Computed values

SrPtCd [Pnma, orthorhombic] was studied in anisotropic Eliashberg theory in r2SCAN, where its superconducting temperature by anisotropic Eliashberg theory in r2SCAN equals 0.0 K.